When one impact of a neutral 50 eV Kr atom on clean Si(100) (p(2×2), buckled dimers) (impact along the surface normal, target point offset 0.1 Å from the highest Si, lateral distances 0.10 Å to top Si and 1.82 Å to subsurface Si (1.4 Å deep), substrate temperature 0 K) is calculated with r2SCAN molecular dynamics (remark: the slab is thin for this impact; one trajectory, not a mean), the maximum depth d_max of Kr below the topmost host atom (negative above it) is 4.40 Å.